Simulation summary

Task: estimate the DFT-r2SCAN result for a SnGaIr(1 1 1) slab [F-43m].
Answer: barrier to splitting gaseous H2O in r2SCAN 0.11 eV, barrier to splitting adsorbed H2O in r2SCAN 0.53 eV, transition-state energy for splitting H2O in r2SCAN 0.11 eV, adsorption energy of whole H2O in r2SCAN -0.42 eV and energy of H2O's fragments side by side in r2SCAN -0.60 eV

Q: What does r²SCAN+U give for Fe12HgO13Cl12 [Pm]?
A: The volume is 23.1 Å³/atom.

Q: What does DFT-HSE06 give for CaMgBe4As4 [P-3m1]?
A: The theoretical least direct gap is 2.21 eV.

Q: What does r²SCAN+rVV10 give for Sc2SrSb [Cmcm]?
A: The energy of formation is -0.75 eV/atom.

Task: estimate the DFT code (PBE, five facets) result for CoGa (B2) (Ga richness: 0.8).
Answer: share of {100} facets 28.6 %, share of the leading facets 42.0 %, mean work function 4.49 eV and mean surface stress 2.50 N/m

Q: What does r²SCAN+rVV10 give for a RhSbF8(0 0 1) slab [C2/m] (different surface termination) (remark: may be polar)?
A: The surface energy is 0.65 J/m2.

Q: What does r²SCAN+rVV10 give for an AlInS3(1 0 0) slab [Pnnm]?
A: The ionization energy is 7.16 eV.

Q: What does VASP (PBE) give for Cu on Pd(100) at −2% strain, at 550 K and 6.2 ML/s?
A: The terrace barrier is 0.631 eV, the descent barrier is 0.490 eV, the log10 of the islands per cm² is 12.12, the seed left bare at 1 ML is 0.593 % and the atoms swapped into the seed is 1.60 %.

Q: What does DFT-r2SCAN give for Pt2GdCa [Fm-3m]?
A: The energy of formation is -1.09 eV/atom.

Task: estimate the r²SCAN+rVV10 result for LaKGeSe4 [P21].
Answer: energy of formation -1.38 eV/atom

Q: What does r²SCAN+rVV10 give for an IrLaGe(1 1 2) slab [I41md]?
A: The surface energy is 1.31 J/m2.

Task: estimate the a learned potential, on a structure that the potential relaxed and DFT didn't result for Sm3S2F5 [Imm2].
Answer: volume by a learned potential, on a structure that it relaxed and DFT didn't 15.69 Å³ per atom, formation energy by a learned potential, on a structure that it relaxed and DFT didn't -3.625 eV per atom and energy above rivals by a learned potential, on a structure that it relaxed and DFT didn't 128 meV per atom